DFT results

SrFeCoSi2 [I-4m2] was studied in BEEF-vdW (remark: doubtful: it includes the strain energy of another functional's geometry), where its enthalpy of formation equals -0.41 eV atom⁻¹.
Within SOGGA, Ti2ZnN MAX phase is found to have a mean density of states in a window of roughly ±0.4 eV centred on EF of 0.552 states/eV per atom.
Neutral O at an interstitial site (O_i) in In6NP5 [P3m1] (pure-element reservoirs, 36-atom supercell) was studied in SevenNet-l3i5 (machine-learned potential), where its defect formation energy equals -0.81 eV.
The (100) surface of CaIr2SiGe [P4/nmm] (4.1 Å film) was studied in r²SCAN, where its WF equals 4.08 eV.